1. Li2CN2(100) [I4/mmm] with a GeTe(111) [Fm-3m] overlayer: r²SCAN+rVV10 work of separation 0.274 J/m², shortest distance across 2.34 Å, interface dipole 0.743 eV
2. CdI2/CdPSe3 van der Waals heterostructure: r²SCAN+rVV10 with HSE06 band edges (remark: this method failed a lab check: barrier for holes) hole barrier from the lower sheet into the upper 0.447 eV
3. RbTbSe2(0001) [R-3m] on WSe2(0001) [P6_3/mmc]: r²SCAN+rVV10 with HSE06 band edges (remark: 4f levels left out) valence offset (film less substrate) 1.09 eV, conduction offset (film less substrate) 2.21 eV
4. BiTaO4(010) [Pnna] with a TaS2(0001) [P6_3/mmc] overlayer: r²SCAN+rVV10 shortest distance across 3.21 Å, interface dipole 0.749 eV
5. HoTl(100) [Pm-3m] with a Na(100) [Im-3m] overlayer: r²SCAN+rVV10 work of separation 0.969 J/m², shortest distance across 3.53 Å, contact potential -0.847 eV
6. W on top of InAs(001): r2SCAN interface energy 1.74 J/m²
7. Sb(0001) [R-3m] with a MoO2(101) [P4_2/mnm] overlayer: r²SCAN+rVV10 work of separation 0.729 J/m², shortest distance across 2.68 Å
8. ZnCN2(110) [I-42d] with a Ge3N4(10-10) [P31c] overlayer: r²SCAN+rVV10 work of separation 1.34 J/m², shortest distance across 1.84 Å, interface dipole -0.452 eV
9. R-3m Ba3P2O8(0001) on R-3m Bi2Te2Se(0001): r²SCAN+rVV10 work of separation 0.240 J/m², shortest distance across 3.50 Å, interface dipole -0.453 eV
10. Ba2ZrO4(001) [I4/mmm] with a TiN(100) [Fm-3m] overlayer: r²SCAN+rVV10 (remark: this method failed a lab check: work of separation) work of separation 0.952 J/m²
11. CaIn2P2(0001) [P6_3/mmc] with a Ca(111) [Fm-3m] overlayer: r²SCAN+rVV10 (remark: this method failed a lab check: work of separation) work of separation 2.44 J/m²
12. Bi12GeO20(100) [I23] with a Nb5B6(010) [Cmmm] overlayer: r²SCAN+rVV10 shortest distance across 1.96 Å
13. BaSnO3/Sr0.5Ba0.5ZrO3 interface, strained to SrZr0.5Sn0.5O3 (001): a dielectric-dependent hybrid + SOC hole barrier from the first layer into the second -0.141 eV, calculated first layer's gap 3.30 eV, calculated second layer's gap 5.56 eV
14. PbTiO3(100) [Pm-3m] with a Cu(100) [Fm-3m] overlayer: r²SCAN+rVV10 (remark: this method failed a lab check: work of separation) work of separation 1.34 J/m²
15. tetragonal molybdenum nitride (Mo2N) in #141, (101) slab: r2SCAN work function 3.9 eV [experimental value: Mo2N (phase not stated): work function 5.33 eV]
16. BaSiO3(001) [P2_12_12_1] with a Xe(110) [Fm-3m] overlayer: r²SCAN+rVV10 work of separation 0.148 J/m², shortest distance across 3.51 Å, interface dipole 0.0598 eV
17. MgBe2Te3 in Cmc21, (010) surface: r2SCAN surface energy 0.3 J/m²
18. Ge(100) [Fd-3m] with a SiC(110) [F-43m] overlayer: r²SCAN+rVV10 work of separation 2.28 J/m², shortest distance across 2.01 Å, interface dipole 0.538 eV
19. HfC on top of InGaP2(001): r²SCAN with HSE06 band edges (remark: this method failed a lab check: a barrier's change between two contacts on one III–V crystal; this method failed a lab check: a barrier's change between two nitrides or other such compounds on Si or Ge) electron barrier 0.532 eV, hole barrier 1.20 eV
20. LaOCl on HgI2: HSE06 with r²SCAN's spin-orbit shift calculated lower sheet's gap 2.56 eV, calculated upper sheet's gap 5.90 eV
21. Pm-3m NiAl(110) on R-3m SrSn2As2(0001): r²SCAN+rVV10 work of separation 1.14 J/m², shortest distance across 2.54 Å, contact potential 1.14 eV
22. Nb3Te(110) [Pm-3n]/AgInTe2(110) [I-42d]: r²SCAN+rVV10 with HSE06 band edges (remark: this method failed a lab check: a barrier's change between two metals on one substrate) electron barrier 0.373 eV, hole barrier 0.423 eV
23. CuAlO2(01-12) [R-3m] on PbS(100) [Fm-3m]: r²SCAN+rVV10 with HSE06 band edges valence offset (film less substrate) -0.817 eV, conduction offset (film less substrate) 2.24 eV
24. zircon-type ZrSiO4(310) surface: r2SCAN surface energy 1.3 J/m²